{"formula": "diffusion of Mg along the fcc Rh Σ5 (310)[001] symmetric tilt GB", "xc": "RPBE", "remark": "the same calculation in r2SCAN missed its lab check", "activation energy for migration of the Mg–vacancy pair on Rh sites along [1-30] [eV]": 1.31, "diffusion barrier of the Mg interstitial or interstitialcy along [1-30] [eV]": 0.96}